First-principles data

PBEsol gives MnZnS2 [P3m1] (spins alternating (10-11) planes) a highest spin moment of any atom of 3.991 Bohr magnetons and an energy difference ΔE with respect to the ferromagnetically initialised state of -253.0 meV per Mn atom. WC gives RbKSc$_{2}$Sb$_{2}$O [#107] (remark: doubtful: it includes the strain energy of another functional's geometry) a formation energy per atom of -1.39 eV per atom. HISS gives orthorhombic Al$_{6}$NiRh$_{3}$ [Amm2, no. 38] a near-Fermi-level density of states (DOS, window half-width ≈ 0.2 eV) of 0.338 states/eV per atom. PET-OMat-S (machine-learned potential) predicts that VPd5Si [P4/mmm] (on the lattice of TiPd5Si) has a C$_{44}$ of 77.37 GPa, a Poisson's ratio ν$_{H}$ in the Hill approximation of 0.317, a v$_{L}$ (polycrystal) of 5.071 km s⁻¹, an aggregate shear-wave velocity V$_{S}$ of 2.625 km s⁻¹ and a Debye characteristic temperature from elastic data of 352.7 K. PET-OMAD-S (machine-learned potential) gives triclinic Cd$_{4}$ZnS$_{4}$Se [P1, no. 1] (-1% uniaxial strain along [010]) an E$_{strain}$ of 0.415 meV per atom and a uniaxial stress σ (positive in tension) of -0.536 GPa. LDA+SOC predicts that tetragonal Ga$_{4}$MoVHf [I$\bar{4}$m2, no. 119] has a near-Fermi-level density of states (DOS, window half-width ≈ 0.2 eV) of 0.532 states/eV per atom. LDA predicts that AsSI [P-1] has a harmonic mean of the directional hole effective masses of 0.787 m_e. HSE06 predicts that triclinic Cd$_{6}$Zn$_{3}$MgS$_{2}$Te$_{8}$ [P1, no. 1] has a formation energy per atom of -0.67 eV per atom.